Calculated properties

[DFT-PBEsol] Co2AuCuN (space group P4/mmm) (remark: not the ground state; doubtful): magnetocrystalline anisotropy energy (positive for an easy axis) = 0.037 meV per atom, magnetocrystalline anisotropy energy per unit volume (positive values favor an easy axis) = 0.546 MJ/m³
[DFT (LDA)] Co3Ni5 (space group P4/mmm), on the lattice of Co3Cu5 (remark: doubtful): magnetocrystalline anisotropy energy (positive for an easy axis) = 0.046 meV per atom, magnetocrystalline anisotropy energy per unit volume (positive values favor an easy axis) = 0.696 MJ/m³
[rVV10] FePt2Co (space group Pmmm) (remark: doubtful): magnetocrystalline anisotropy energy (positive for an easy axis) = -0.384 meV per atom, magnetocrystalline anisotropy energy per unit volume (positive values favor an easy axis) = -4.359 MJ/m³
[DFT-PBEsol] CoPt6Sn (space group P4/mmm), biaxial ε∥ = -1%, (001) plane (remark: doubtful): magnetocrystalline anisotropy energy (positive for an easy axis) = -0.038 meV per atom, magnetocrystalline anisotropy energy per unit volume (positive values favor an easy axis) = -0.411 MJ/m³
[DFT-PBEsol] MnPd2Al4 (space group R-3m) (remark: doubtful): magnetocrystalline anisotropy energy (positive for an easy axis) = -0.026 meV per atom, magnetocrystalline anisotropy energy per unit volume (positive values favor an easy axis) = -0.277 MJ/m³
[DFT (LDA)] ScFeC2 (space group Amm2), biaxial ε∥ = -0.8%, (001) plane (remark: doubtful: differences from other cells or methods may come from unequal k-meshes, smearings or other settings): magnetocrystalline anisotropy energy (positive for an easy axis) = -0.003 meV per atom, magnetocrystalline anisotropy energy per unit volume (positive values favor an easy axis) = -0.044 MJ/m³
[DFT-PBEsol] MnAu2In (space group Pmmm) (remark: doubtful): magnetocrystalline anisotropy energy (positive for an easy axis) = -0.064 meV per atom
[DFT-PBEsol] Pt4AuNi5 (space group P4/mmm) (remark: doubtful): magnetocrystalline anisotropy energy (positive for an easy axis) = 0.457 meV per atom, magnetocrystalline anisotropy energy per unit volume (positive values favor an easy axis) = 5.634 MJ/m³